[r2SCAN ΔSCF on r2SCAN+rVV10 geometries] amorphous SiO2 surface at a coverage of 4.1 F atoms per nm², N atom (in C8H24MoN4; bonded to 2 C and Mo, and to Si of the surface) of reacted Mo(NMe2)4 (inserted into a surface Si-O bond), at a coverage of 0.69/nm² (remark: its lab check passed, but had no case like this; one small patch, and a learned potential made the glass; the surface is metastable, as it has a lower form; other products may be lower): core-level N 1s binding energy (from the vacuum level of the adsorbate-free surface, calibrated to one measured line) = 405.03 eV
[PBEsol ΔSCF on r2SCAN+rVV10 geometries] monoclinic HfO2(001) after amination, with bridge-bonded NH2 at 3.8 nm⁻² and bridge-bonded OH at 3.8 nm⁻², O atom (bonded to H and O, and to Hf of the surface) of intact adsorbed H2O2, at a coverage of 0.95/nm² (remark: its lab check passed, but had no case like this; the surface is metastable, as it has a lower form; less sure, as electrons probably drifted into a level that the hole pulls down): core-level O 1s binding energy (from the vacuum level of the adsorbate-free surface, calibrated to one measured line) = 538.69 eV, core-level O 1s binding-energy shift (relative to the substrate's own line) = 3.88 eV